AgBC4N4 (P-43m), +0.8% biaxial strain in the (001) plane by r²SCAN => median energy of the optical transitions 8.193 eV, energy relative to the unstrained cell 0.068 meV/atom, mean in-plane stress, positive in tension 0.061 GPa
monoclinic ordered RbNaCuSb0.5P0.5 (Pm, monoclinic) by MVS => median energy of the optical transitions 3.969 eV
rhombohedral LuSc3O6 (R-3, rhombohedral) by GGA-PBEsol => median energy of the optical transitions 7.819 eV
TlPS3 (Immm) by rSCAN => median energy of the optical transitions 5.813 eV
hexagonal Ga2Al3B3N8 (P-6m2, hexagonal) by rev-vdW-DF2 => median energy of the optical transitions 6.278 eV, hole mass (harmonic mean over directions) 0.518 m_e
orthorhombic B4BiAsSb2 (Amm2, orthorhombic), +0.8% biaxial strain in the (001) plane by G0W0+BSE => median energy of the optical transitions 4.657 eV
rhombohedral Ca2AuO2I (R-3m, rhombohedral) by r²SCAN => median energy of the optical transitions 7.024 eV
trigonal ordered Hf0.5Zr0.5SiC2 (P3m1, trigonal), +3% biaxial strain in the (0001) plane by GGA-PBEsol => median energy of the optical transitions 3.640 eV, energy relative to the unstrained cell 21.74 meV/atom, mean in-plane stress, positive in tension 8.524 GPa
Ag6Si2O7 (P2/c), +3% uniaxial strain along [010] by r²SCAN => median energy of the optical transitions 5.950 eV, energy relative to the unstrained cell 1.959 meV/atom, uniaxial stress, positive in tension 1.770 GPa
orthorhombic K2MgIBr3 (Immm, orthorhombic), at 1.5 GPa by r²SCAN => median energy of the optical transitions 8.689 eV
tetragonal Bi2VAsO8 (I-4, tetragonal), on the lattice of Y2VAsO8 by GGA-PBEsol => median energy of the optical transitions 5.987 eV
delafossite AgAlO2 (R-3m), +1.5% uniaxial strain along [11-20] by HLE16 => median energy of the optical transitions 6.660 eV
orthorhombic ZnGaNO (Pca2_1, orthorhombic) by AM05 => median energy of the optical transitions 7.330 eV
orthorhombic HfSi3C4 (Amm2, orthorhombic), Imm2 order with 42% unlike pairs by AK13 => median energy of the optical transitions 6.292 eV
RbLiGeF6 (P312), +3% biaxial strain in the (11-20) plane, other dimensions held by HSE06+BSE => median energy of the optical transitions 13.64 eV
Na2MgIBr3 (Immm), at 1.5 GPa by GGA-PBEsol => median energy of the optical transitions 7.579 eV